## C–Ge complex in Al18Ga18N36
VASP (PBE+U) results
E_t − E_v: 0.4860 eV
E_b (hole capture): 0.00226 eV
peak temperature in deep level transient spectroscopy: 232 K
coefficient of radiative electron capture: 3.43 10⁻¹³ cm³/s

## C in a 10 nm thick Ga17In19N36 layer
VASP (HSE06 on PBE+U geometries) results
E_t − E_v: 0.9073 eV
log10 of the nonradiative SRH lifetime: -8.97 s
base-10 logarithm of the internal quantum efficiency at 10 A·cm⁻²: -0.974 %